Compound	Symmetry	System	Theory	a-axis length [Å]	Cell length b [Å]	c-axis length [Å]	Mean dopant–neighbour distance over the 4 closest atoms [Å]	Change in average atomic volume [%]
AlGaYN3	Cc	tin at the gallium position, 16.7% Sn	DFT (PBEsol)	10.31	5.824	5.163	2.052	1.578